Computed values

Within r2SCAN meta-GGA, the point defect V$_\text{N}^{×}$ (site 2 of 8) in monoclinic ordered Ge$_{1.5}$Si$_{1.5}$N$_{4}$ (No. 6) (28-atom supercell) is found to have a net magnetic moment of the simulation cell (spin only) of 1 μ_B and a max. atomic spin moment m$_{s}$ of 0.189 μ_B.